{"formula": "hydrogenated amorphous SiCN with 21 atomic percent hydrogen (simulated as Si46N32C26H28)", "case": "reaction Si-H + HBr → Si-Br + H2 of one molecule with one Si-H bond, at one 1.49 Å bond picked for a low transition state, with the attacked Si bonded to H at 1.49, N at 1.81, C at 1.94 and C at 2.13 Å, and the leaving H to 1 Si, with the molecule beside it, before it reacts", "xc": "r2SCAN+rVV10", "remark": "the glass is a bond-switching model", "separation between the Si under attack and the departing H [Å]": 1.48, "Si–Br distance (attacked atom to the molecule's Br) [Å]": 3.88, "separation between the incoming molecule's Br and the transferred H [Å]": 1.46, "r(H···H) between the transferring and leaving atoms [Å]": 2.19}
{"formula": "a-Si:H with 10 at.% H (H12Si108 model)", "case": "reaction Si-H + NH3 → Si-NH2 + H2 of one molecule with one Si-H bond, at one 1.5 Å bond picked for a low transition state, with the attacked Si bonded to H at 1.50, Si at 2.35, Si at 2.36 and Si at 2.38 Å, and the leaving H to 1 Si, with the molecule beside it, before it reacts", "xc": "r2SCAN+rVV10", "remark": "a learned potential made the glass; other bonds change too", "separation between the Si under attack and the departing H [Å]": 1.50, "Si–N distance (attacked atom to the molecule's N) [Å]": 4.97, "separation between the incoming molecule's N and the transferred H [Å]": 1.03, "r(H···H) between the transferring and leaving atoms [Å]": 3.39}